Formula & Case & Theory & Remark & Result \\
\hline
pristine Ru(0001) & reaction CoCp(CO)2 → C7H4CoO2* + H* (by C-H scission; CoCp(CO)2 = dicarbonyl(cyclopentadienyl)cobalt) at a full inhibitor layer of bis(dimethylamino)dimethylsilane (bound by SiMe2(NMe2)2 → SiC6H17N2* + ½ H2; 1.9 per nm²), 1.57 nm² of surface per supercell & r²SCAN+rVV10 & an unconfirmed saddle; the inhibitors move aside, over an unknown barrier & C–H distance between the reacting atoms in the transition state 1.56 angstrom; H–Ru distance between the reacting atoms in the transition state 1.63 angstrom; C–Ru distance between the reacting atoms in the transition state 2.08 angstrom \\
pristine Cu(111) & reaction Ru(EtCp)2 → C14H17Ru* + H* (by C-H scission; Ru(EtCp)2 = bis(ethylcyclopentadienyl)ruthenium) at a full inhibitor layer of pyrrole (bound by pyrrole → C4H4N* + ½ H2; 4.0 per nm²), less one molecule per cell,, 1.48 nm² of surface per supercell & r²SCAN+rVV10 & - & C–H distance between the reacting atoms in the transition state 1.74 angstrom; H–Cu distance between the reacting atoms in the transition state 1.58 angstrom; C–Cu distance between the reacting atoms in the transition state 2.09 angstrom \\
bare W(110) & reaction Mo(cht)(CO)3 → C10H7MoO3* + H* (by C-H scission; Mo(cht)(CO)3 = tricarbonyl(cycloheptatriene)molybdenum) at a full inhibitor layer of trimethoxy(propyl)silane (bound by Si(nPr)(OMe)3 → SiC5H13O2* + CH2O* + ½ H2; 2.0 per nm²), 1.48 nm² cell & r²SCAN+rVV10 & an unconfirmed saddle; the inhibitors move aside, over an unknown barrier & C–H distance between the reacting atoms in the transition state 1.59 angstrom; H–W distance between the reacting atoms in the transition state 1.83 angstrom; C–W distance between the reacting atoms in the transition state 2.54 angstrom \\